DFT results

According to r2SCAN, a Ga atom (bonded to 4 O; 2.54 Å from the defect) at interstitial H (charge -1; as H on metal; nearest metals In at 1.8 Å, In at 2.1 Å, Zn at 2.5 Å, Ga at 2.5 Å and Zn at 3.2 Å) in amorphous InGaZnO_x (In/Ga/Zn molar ratio 4/2/3) (remark: not checked against measurements; a learned potential made the glass; usually not the lowest form at this charge; without the cell's charged background, about 0.2 eV higher per unit of positive charge; with the core hole its sign may differ) has an initial-state Ga 1s binding-energy shift (relative to its element's mean in the defect-free film) of 0.13 eV and an initial-state Ga 1s binding-energy shift (relative to the same atom without the defect) of -0.09 eV.